{"compound": "C14H10ClN3Pd", "space_group": "C2/c", "method": "r²SCAN+rVV10 shifted to the HSE06 gap", "refractive index at 589 nm (at 41° from c)": 1.64, "refractive index at 589 nm (along b)": 2.27, "refractive index at 589 nm (at 30° from a)": 2.67}
{"compound": "HgIn5Br6", "space_group": "C2/m, monoclinic", "method": "r²SCAN+rVV10 shifted to the HSE06 gap", "refractive index at 589 nm (at 49° from a)": 2.24, "refractive index at 589 nm (at 36° from c)": 2.73, "refractive index at 589 nm (along b)": 3.27}
{"compound": "TlCu7S4", "space_group": "P4/n, tetragonal", "method": "r²SCAN shifted to the HSE06 gap", "refractive index at 589 nm (across c)": 3.75, "refractive index at 589 nm (along c)": 4.08}
{"compound": "NaMnScF6", "space_group": "P4_2nm, tetragonal", "method": "r²SCAN+U shifted to the HSE06 gap", "refractive index at 589 nm (across c)": 1.46, "refractive index at 589 nm (along c)": 1.49}